First-principles data

| crystal | symmetry | case | functional | result | expt. |
|---|---|---|---|---|---|
| BaPt2As2 | I4/mmm | - | PET-OMAD-S (machine-learned potential) | polycrystalline shear modulus in the Voigt-Reuss-Hill approximation 33.72 GPa; E<sub>VRH</sub> 89.45 GPa; single-crystal elastic constant C11 157.5 GPa; single-crystal elastic constant C12 60.14 GPa; single-crystal elastic constant C13 55.44 GPa; single-crystal elastic constant C33 122.0 GPa | - |
| La<sub>3</sub>As<sub>2</sub>S | Immm, #71 | - | PBEsol | K<sub>0</sub> 77 GPa | - |
| PbCs<sub>2</sub>Sb<sub>2</sub> | Ibam, #72 | - | HSE06 | enthalpy of formation -0.36 eV per atom | - |
| TiNa<sub>2</sub>K<sub>2</sub>Te<sub>4</sub> | C222, #21 | -2% (100) biaxial strain | HSE06 | mean atomic volume 40.7 A^3/atom | - |
| rock-salt yttrium monoselenide | - | - | PBEsol | calculated VBM–CBM gap 0.00 eV | band gap = 0 eV (a metal, no gap) |
| BiNa<sub>2</sub>Cs | R-3m, #166 | - | r2SCAN | enthalpy of formation -0.50 eV per atom | - |
| Al<sub>3</sub>NP<sub>2</sub> | P3m1, #156 | - | TPSS | electron effective mass 0.19 m_0 | - |
| GaAs<sub>2</sub> | Pa-3, #205 | - | r2SCAN | K<sub>0</sub> 70 GPa | - |
| Na2LiAlI4 | I4/mmm | - | PBEsol | hole conductivity effective mass (directional harmonic mean) 0.153 m_0; polycrystalline shear modulus in the Voigt-Reuss-Hill approximation 9.62 GPa; E<sub>VRH</sub> 24.66 GPa; single-crystal elastic constant C11 41.71 GPa; single-crystal elastic constant C12 5.71 GPa | - |
| Pb2ZnSeTe2 | I-4m2 | - | HSE06 | calculated VBM–CBM gap 1.14 eV | - |
| GaTaTiC | P-3m1, #164 | - | PBEsol | density of states within about 0.2 eV of the Fermi energy 0.289 states/eV per atom | - |
| InAu<sub>2</sub>Hf | P4/mmm, #123 | - | HSE06 | enthalpy of formation -0.35 eV per atom | - |